1. the reaction Hf(MeCp)(NH3)* → Hf(MeCp)* + NH3* on Hf/N-terminated HfN(100): rev-vdW-DF2 (remark: this method puts whole depositions too far uphill) ΔE_rxn (species adsorbed separately) -0.24 eV